DFT results

amorphous La2Si2O7, reaction Si-O + H2S → Si-SH + H-O of one molecule with one Si-O bond, at one 1.61 Å bond picked for a low transition state, with the attacked Si bonded to 4 O, and the leaving O to 1 Si and 2 La at angles of 99° and 109° to the bond / transition-state theory on r2SCAN+rVV10 (remark: not checked against measurements; a learned potential made the glass; other bonds change too; the search is unsure in glasses with a metal; the attacked bond doesn't fully break; no tunnelling or back reaction) / common logarithm of the rate per bond in s⁻¹ at sorption equilibrium with 1 bar of gas at 400 °C: -7.7 / common logarithm of the rate per bond in s⁻¹ at sorption equilibrium with 1 bar of gas at 900 °C: -2.5
ZrO2 (Pca2₁), (011) film, -2% biaxial strain, homogeneous switching via Pbcm with O crossing the cation planes / r2SCAN+rVV10 (remark: this method missed its lab check; real films switch at far lower fields) / forward-switching intrinsic E_c, from the steepest gradient of the energy–polarization path: 13.5 MV/cm / intrinsic E_c from the steepest slope of the path (backward): 13.5 MV/cm
gas-phase abstraction MoH2(EtCp)2 + CH3 → MoH2(cyclo[C(CHCH3)CHCHCHCH])(EtCp) + CH4 / transition-state theory with Eckart tunneling on ωB97M-V//ωB97X-D3(BJ) (remark: not checked against measurements) / decadic logarithm of the fraction of reactive collisions in the infinite-pressure limit at 100 °C: -8.8 / decadic logarithm of the fraction of reactive collisions in the infinite-pressure limit at 200 °C: -8.0 / decadic logarithm of the fraction of reactive collisions in the infinite-pressure limit at 300 °C: -7.4 / decadic logarithm of the fraction of reactive collisions in the infinite-pressure limit at 400 °C: -6.9
the aqueous oxidation of the Si-Si bond of SiH2(SiH3)-SiH3 (a cluster model of silicon) by H2O2, 2 further explicit waters, etchant at 1 mol/L, an alternative to the lowest path found, multistep oxidation / LC-ωPBE-D3(BJ)/SMD//B3LYP-D4 (remark: this method missed its lab check; a structure keeps a stray imaginary mode) / Gibbs free energy barrier at 25 °C (largest rise from the reactants or any preceding minimum): 139.9 kJ/mol
entrance-channel complex of the gas-phase InHCl2 + BH3 → InH2Cl + BH2Cl exchange reaction, singlet state / ωB97X-D3(BJ) / interatomic distance R(In-Cl) for the bond cleaved during the reaction: 2.29 angstrom / indium-chlorine bond order from Mayer analysis for the bond that the reaction breaks: 1.05 / interatomic distance R(B-H) for the bond cleaved during the reaction: 1.29 angstrom / boron-hydrogen bond order from Mayer analysis for the bond that the reaction breaks: 0.59 / In–H separation for the bond created by the reaction: 1.94 angstrom / MBO of the In–H bond that forms in the reaction: 0.35
ferroelectric o-phase (Pca21) ZrO2 (001) layer between two grounded Ti-terminated TiN (111) contacts, 10 cation layers thick, TiN (NaCl structure) strained to the film's in-plane lattice, single-domain state, abrupt interfaces, polarization zero at cubic fluorite / spin-polarized r2SCAN+rVV10 on geometries relaxed without spin (remark: the same calculation in r2SCAN+rVV10 missed its lab check; a band edge is near the Fermi level in r2SCAN+rVV10, so carriers may spill into the film; electrons in the film probably pin an interface's barrier; includes any change in the interface's bonding) / electron barrier change ΔΦ_n upon polarization switching (away from the electrode minus toward it): 0.66 eV
the reaction Ni(PF3)2* → Ni(PF3)* + PF3* on Al-terminated NiAl(100) / harmonic transition-state theory on rev-vdW-DF2 (remark: this method missed its lab check on barriers; the barrier may be far too high, as the top wasn't joined to the reactant; no saddle, as the path falls straight to the products) / log10 of the forward rate constant in s⁻¹ at 200 °C: 7.1 / log10 of the forward rate constant in s⁻¹ at 300 °C: 8.1 / log10 of the forward rate constant in s⁻¹ at 400 °C: 8.9 / log10 of the reverse rate constant in s⁻¹ at 300 °C, per site at unit coverages: -3.1
nitrogen substituting for oxygen near the interface of amorphous Al2O3 on amorphous InGaZn4O7, 0.0 Å from interface 1 in a-Al2O3, coordinated by 2 Al and 2 Zn / HISS (remark: one site in one model; includes a wider rearrangement of the stack; not converged with the cell's size; the same calculation in HSE06 missed its lab check) / thermodynamic charge-state transition energy (+2/+1) measured from the valence band top of amorphous InGaZn4O7: 2.17 eV
amorphous 1:3:2 indium-gallium-zinc oxide, Zn atom (bonded to 4 O; 2.86 Å from the defect) at an O vacancy holding two H (charge +2; as one H on metal and a hydroxyl; the missing O was bonded to 1 Ga and 3 Zn; nearest metals Zn at 1.8 Å, Zn at 1.9 Å, Ga at 2.2 Å, Zn at 2.9 Å and Ga at 3.3 Å) / LAK on r2SCAN geometries (remark: such values missed their lab check; a learned potential made the glass) / ⁶⁷Zn quadrupolar coupling constant C_Q: 15.8 MHz
zincite (zinc oxide), Pd dopant on a Zn site (Pd_Zn), charge +1, spin 3/2, about C3v symmetry, nucleus: Zn with 4 O at 1.95 to 2.01 Å, 3.3 Å from the atom with the most spin, mean of 6 alike / PBEsol on HSE06 geometries (remark: the isotropic part lacks core polarization) / ⁶⁷Zn isotropic hyperfine interaction A_iso: -1.52 MHz / axial component (A∥ − A_iso)/2 of the ⁶⁷Zn hyperfine tensor: -0.51 MHz
a-HfO2 with each replaced O exchanged for 2 F, 0.8 per nm², starting from the bare surface, recoil ejection of F from the surface, F sitting 0.57 Å below the top atom, 2-fold coordinated to substrate Hf, one run after a 9.467 eV kick straight out along the normal, lateral cell area 1.19 nm², 0 K / r2SCAN molecular dynamics (remark: the fragment may still share charge with the slab where its flight was stopped; a learned potential made the glass) / height of the F atom above its initial position at 5.58 fs: 0.54 angstrom / height of the F atom above its initial position at 11.57 fs: 1.07 angstrom / height of the F atom above its initial position at 17.05 fs: 1.52 angstrom / height of the F atom above its initial position at 24.31 fs: 2.04 angstrom / height of the F atom above its initial position at 32.37 fs: 2.56 angstrom / height of the F atom above its initial position at 41.22 fs: 3.07 angstrom
β-Si3N4(0001) with 6.0 NH2 and 6.0 NH per nm², reaction N-H* + TiCp(NMe2)3 → N-Ti(C5H5)(NMe2)2* + HNMe2 (first ligand exchange), 1.50 nm² cell / HSE06-D3(BJ)//r2SCAN+rVV10 with a ωB97M-V cluster correction (remark: r2SCAN+rVV10 missed its lab check on barriers; includes a rearrangement after desorption) / overall barrier E_b (biggest climb from any state to a downstream state, up to and including desorption): 1.60 eV
iridium (Fm-3m, cubic), rhodium replacing iridium at the pure edge (1/2)⟨110⟩ dislocation, slip vector 1/2⟨110⟩ on (111), line sense along ⟨112⟩, one defect per 9.4 Å of dislocation length / PBEsol / Rh nearest-neighbour distance at the dislocation core: 2.56 angstrom / net charge of Rh at the dislocation core from Löwdin population analysis: 0.13 e / distance of the lowest-energy site from the dislocation core centre: 1.8 angstrom / excess Voronoi volume of its most stable site in the clean dislocation core: -1.8 %
HCHO* → HCO* + H* on EtCp-precovered Ru(0001) (1.9 EtCp/nm²), A = 1.59 nm² / optB88-vdW//rev-vdW-DF2 (remark: the same calculation in rev-vdW-DF2 missed its lab check on clean surfaces' barriers) / forward activation barrier from the adsorbed reactant: 0.13 eV
reaction Al(hfac)(CH3)2* → Al(CH3)2* + hfac* on Al/Cu-terminated η2-CuAl(001) (axes b < c < a), hfac: hexafluoroacetylacetonate / harmonic transition-state theory on optB88-vdW//rev-vdW-DF2 (remark: the same calculation in rev-vdW-DF2 missed its lab check on barriers; the path may rise further; a lower path, on which other bonds change too, may exist; only an estimate, as no saddle converged) / log10 of the forward rate constant in s⁻¹ at 200 °C: 1.8 / log10 of the forward rate constant in s⁻¹ at 300 °C: 3.9 / log10 of the forward rate constant in s⁻¹ at 400 °C: 5.4 / log10 of the reverse rate constant in s⁻¹ at 300 °C, per site at unit coverages: 10.0 / base-10 logarithm of the reactive sticking coefficient at 300 °C: 0.0
tungsten carbide (P-6m2, hexagonal), Br_i diffusion, ground state Br_C with the C atom pushed out, fast direction lying in (001), p(Br2) = 1 bar, infinite dilution, compound formation suppressed / RPBE + harmonic transition-state theory on rescaled r2SCAN geometries and vibrations (remark: not checked against measurements; the small cell strains the interstitial, raising its energy; the small cell strains the saddle, raising its energy; one saddle of the network is mostly a move of host atoms, with an assumed prefactor; a lower path may have been missed) / log10 P (permeability in atoms/m/s, T = 100 °C): -210.7 / log10 P (permeability in atoms/m/s, T = 400 °C): -109.2 / log10 P (permeability in atoms/m/s, T = 800 °C): -62.0
beta-Ga2O3 (C2/m), Mg on Ga's site next to Si on Ga's site, charge 0, at a 6-fold site of Ga and a 4-fold site of Ga, C1 symmetry, local vibrational mode: the 4th highest of 4, mostly of atoms other than the defect's Si / r²SCAN (remark: may lie within the host's longitudinal optical band) / normalized kinetic energy distribution (KED) weight in the mode for a neighboring O atom 1.66 Å away from the defect's Si: 0.43 / kinetic energy distribution (KED) fraction for the more strongly contributing of 2 O atoms located 1.65 Å from the defect Si: 0.20 / kinetic energy distribution (KED) fraction for the more weakly contributing of 2 O atoms located 1.65 Å from the defect Si: 0.10 / KE(defect Si)/KE(mode): 0.07 / normalized kinetic energy distribution (KED) weight in the mode for a neighboring O atom 1.63 Å away from the defect's Si: 0.07
gaseous Cr(CO)4(PH3)⁻, doublet, anion of: tetracarbonyl(phosphine)chromium / ωB97X-D3(BJ) / shortest centre–ligand Cr–C bond distance: 1.804 angstrom / longest centre–ligand distance r_max(Cr–C): 1.867 angstrom / distance between the chromium and phosphorus atoms: 2.254 angstrom / smallest ∠(C–Cr–C): 91 degrees / widest angle at chromium between two Cr–C bonds: 162 degrees / θ_min(C–Cr–P): 89 degrees
H/Si(100)-(2×1) at 1 ML coverage (one H on each dimerized Si), band of the bend of SiH bonded to three Si (6 modes per cell) at the reacting site before the step Si-H* + CoCp2 → Si-C5H5* + CoH(C5H5), simulation cell of 1.2 nm² / rev-vdW-DF2 (remark: not checked against measurements) / per-cell infrared absorption intensity for light polarized normal to the surface: 0.7 km/mol
AlBrCl2/D0_23-ZrAl3(110) (Al-terminated) / r2SCAN+rVV10//rev-vdW-DF2 (remark: the same calculation in rev-vdW-DF2 missed its lab check) / E_ads (negative if bound): -2.35 eV / energy of formation from Al(s), HBr(g), HCl(g) and H2(g): -5.48 eV
vacancy-compensated Sc-doped Pca2₁ HfO2, Sc on 6.25% of cation sites and vacancies on 1.56% of O sites, epitaxially strained to the (001) plane of the polar phase at +1% biaxial strain, in its own lowest-energy orientation, single Hf30Sc2O63 SQS / LDA (remark: not checked against measurements) / energy relative to the polar o-phase (Pca2_1) film: -5.4 meV per formula unit
wurtzite BeO (P63mc), Ce on Be's site / r2SCAN with HSE06 band edges (remark: less sure for a partly filled d or f shell; an unsure finite-size correction; the host's gap may be too narrow; not checked against measurements) / E(+1/+2) - E_VBM: 3.24 eV / E_CBM - E(+1/+2): 6.32 eV
an O vacancy with 2 N in place of 2 O beside it near the interface of amorphous SiO2 on amorphous InGaZnO4, 0.3 Å into the amorphous SiO2 from interface 1 / HSE06 (remark: one site in one model; involves a charge at which two N have bonded as N2 or its anion) / total spin magnetic moment (q = +5): 1 μ_B / Hirshfeld spin population of the most spin-polarized atom, N, charge state +5: 0.43 μ_B
Hf2Si2O5N2 with an amorphous structure, reaction Si-N + H2 → Si-H + H-N of one molecule with one Si-N bond, at one 1.68 Å bond picked as typical, with the attacked Si bonded to 2 O and 2 N, and the leaving N to 2 Si and 1 Hf at angles of 126° and 134° to the bond / r2SCAN+rVV10 (remark: not checked against measurements; a learned potential made the glass; the search is unsure in glasses with a metal) / insertion energy of the intact molecule from the gas phase to a site beside the bond in the empty glass: 0.91 eV
reaction MoCp(CO)2(NO)* → Mo(cyclo[CCHCHCHCH])(CO)2(NO)* + H* on Mo(110) precovered with 4.6 NH per nm², A = 1.75 nm² / harmonic transition-state theory on r2SCAN+rVV10//rev-vdW-DF2 (remark: the same calculation in rev-vdW-DF2 missed its lab check on clean surfaces' barriers; the barrier may be far too high, as the path may not begin at the reactant's lowest pose; may be too fast, as any rise to the separated fragments isn't counted) / log10 of the reactive sticking probability at 300 °C, assuming no blocking by the layer: 0.0
Ru substituting for Se in free-standing monolayer 2H-MoSe2 / r2SCAN+rVV10 (remark: such values missed their lab check) / E(0/+1) - E_VBM: 0.25 eV / E_CBM - E(0/+1): 1.33 eV / absolute (+1/0) transition level (vacuum level = 0): -5.33 eV / E(−1/0) - E_VBM: 1.42 eV / E_CBM - E(−1/0): 0.15 eV / absolute (0/-1) transition level (vacuum level = 0): -4.16 eV
SiClOCH(CH3)2* → CH3CH(CH3)O* + SiCl* on Si/Ti-terminated Ti5Si3(0001) / optB88-vdW//rev-vdW-DF2 (remark: not checked against measurements; the program warned about an electronic state) / energy of reaction with all species adsorbed separately: -0.59 eV
interstitial C atom in a stack of amorphous HfO2 and amorphous SiO2 contacted on both sides by TiN(001) electrodes, with 1.7 additional O atoms per square nanometre, in the electrode's outer plane at interface 1 (with the amorphous HfO2), 8.6×10¹³ per cm² / r²SCAN (remark: one site in one model; includes a wider rearrangement of the stack; not checked against measurements) / formation energy at the electrode's Fermi level (against graphite): 1.41 eV
clean Co(0001) surface, N atom (in C6H18N3Ti; bonded to 2 C and Ti; one of 2 alike) of the adsorbed product of the step Ti(NMe2)4 → Ti(NMe2)3* + NMe2*, 1.19 nm⁻² coverage / r2SCAN on r2SCAN+rVV10 geometries (remark: the product may have lower forms; the hole is probably overscreened in this small cell) / q_Bader(N) with the core hole (hole charge included): -1.18 e / gain in QTAIM electron population of the adsorbate due to the core hole (exaggerates the charge transfer): 0.75
molybdenum mononitride (Pnma, orthorhombic), Cl bound to the N vacancy / r²SCAN (remark: not checked against measurements; the small cell strains the interstitial, raising its energy) / log₁₀ c_v for 50% Cl trapping at 100 °C (c_v in vacancies per host atom): -56.8 / log₁₀ c_v for 50% Cl trapping at 400 °C (c_v in vacancies per host atom): -31.5 / log₁₀ c_v for 50% Cl trapping at 800 °C (c_v in vacancies per host atom): -19.7
low-cristobalite SiO2(101) covered with NH2 at an areal density of 4.9 nm⁻², N atom (in C6H18N3Sn; bonded to 2 C and Sn; one of 3 alike) of the adsorbed product of the step N-H* + Sn(NMe2)4 → N-Sn(NMe2)3* + HNMe2, 0.61 nm⁻² coverage / r2SCAN ΔSCF on r2SCAN+rVV10 geometries (remark: its lab check passed, but had no case like this; one of several forms of this termination; the surface is metastable, as it has a lower form; the product may have lower forms) / E_B(N 1s) (adsorbate-free surface E_vac = 0, calibrated to one experimental line): 402.51 eV
rhodium silicide (Pnma, orthorhombic), Pd dopant on a Rh site (Pd_Rh) / RPBE on r2SCAN geometries (remark: not checked against measurements) / Pd impurity formation energy, referenced to bulk Pd and bulk Rh: 0.48 eV